DFT results

amorphous In-Ga-Zn oxide (In:Ga:Zn = 1:4:1), Ga atom (bonded to 4 O; 3.79 Å from the defect) at an O vacancy (charge +2; the missing O was bonded to 3 Ga; nearest metals Ga at 2.4 Å, Ga at 2.8 Å, Ga at 2.9 Å, Ga at 3.2 Å and Ga at 3.3 Å)
functional: r2SCAN
remark: not checked against measurements; a learned potential made the glass; includes a lasting rearrangement of the glass; without the cell's charged background, about 0.2 eV higher per unit of positive charge; with the core hole its sign may differ
initial-state Ga 1s binding-energy shift (relative to its element's mean in the defect-free film): -0.40 eV
initial-state Ga 1s binding-energy shift (relative to the same atom without the defect): -0.26 eV

a-InGaZnO (In:Ga:Zn = 1:2:1), Ga atom (bonded to 4 O; 3.96 Å from the defect) at an O vacancy (charge 0; the missing O was bonded to 1 In, 1 Ga and 1 Zn; nearest metals Ga at 1.7 Å, Zn at 1.7 Å, In at 2.9 Å, Ga at 3.1 Å and Ga at 3.2 Å)
functional: r2SCAN
remark: not checked against measurements; a learned potential made the glass; includes a lasting rearrangement of the glass; with the core hole its sign may differ
initial-state Ga 1s binding-energy shift (relative to its element's mean in the defect-free film): 0.39 eV
initial-state Ga 1s binding-energy shift (relative to the same atom without the defect): 0.03 eV